Calculated properties

1. Bi in R-3m, brittle cleavage parallel to the (0001) crystallographic plane, A7 lattice, split between adjacent planes of atoms spaced 2.53 Å apart: RPBE on rescaled r2SCAN geometries (remark: not checked against measurements) relaxed W_sep (1×1 cell, total for the two surfaces) 0.114 J/m2, unrelaxed work of separation (both surfaces combined) 0.116 J/m2, rigid-block cohesive strength estimated at the separation of maximum traction in r2SCAN 0.82 GPa
2. AlNi in Pm-3m, brittle cleavage parallel to the (100) crystallographic plane, cleaved with a step, in-plane cell dimensions 2.86 × 5.72 Å: DFT (r2SCAN) (remark: not checked against measurements; r2SCAN probably overstates the clean faces' magnetism) relaxed cleavage energy (sum over both faces, most stable structure found in r2SCAN) 5.04 J/m2
3. Cu in Fm-3m, (111) cleavage through a layer of substitutional W on Cu sites, 4.52 W atoms/nm² (1 per 4 primitive surface cells), charge-neutral supercell, cleaved between atomic layers 2.06 Å apart: r2SCAN+rVV10 on r2SCAN geometries (remark: not checked against measurements) ideal work of separation to form two relaxed surfaces 3.99 J/m2
4. LiF in Fm-3m, cleavage on the (110) plane, with a stepped cut in a cell of 3.99 × 5.64 Å: r2SCAN+rVV10 on r2SCAN geometries (remark: not checked against measurements) relaxed cleavage energy (sum over both faces, most stable structure found in r2SCAN) 1.694 J/m2
5. Al in Fm-3m, brittle cleavage parallel to the (310) crystallographic plane, cleaved between atomic layers spaced 0.63 Å apart: PBEsol on rescaled r2SCAN geometries (remark: not checked against measurements) relaxed W_sep (1×1 cell, total for the two surfaces) 2.41 J/m2, unrelaxed work of separation (both surfaces combined) 2.45 J/m2, rigid-block cohesive strength estimated at the separation of maximum traction in r2SCAN 13.0 GPa
6. Si in Fd-3m, brittle cleavage parallel to the (100) crystallographic plane, cleaved between atomic layers spaced 1.36 Å apart: HSE06 on r2SCAN geometries (remark: not checked against measurements) relaxed W_sep (1×1 cell, total for the two surfaces) 4.72 J/m2
7. Co in P63/mmc, (0001) cleavage through a layer of substitutional Pd on Co sites, 4.78 Pd atoms/nm² (1 per 4 primitive surface cells), charge-neutral supercell, cleaved between atomic layers 1.98 Å apart: r2SCAN on rescaled PBEsol geometries (remark: not checked against measurements) ideal work of separation to form two relaxed surfaces 3.90 J/m2
8. Mo in Im-3m, (110) cleavage through a layer of substitutional S on Mo sites, 3.56 S atoms/nm² (1 per 4 primitive surface cells), charge-neutral supercell, cleaved between atomic layers 2.23 Å apart: r2SCAN+rVV10 on r2SCAN geometries (remark: not checked against measurements) ideal work of separation to form two relaxed surfaces 5.05 J/m2
9. LiNbO3 in R3c, brittle cleavage parallel to the (11-20) crystallographic plane, LiNbO3-type structure, a corrugated cut whose sides interlock by 0.73 Å, with O outermost on both sides: DFT (r2SCAN) (remark: not checked against measurements; a lower structure may be missing) relaxed W_sep (1×1 cell, total for the two surfaces) 2.38 J/m2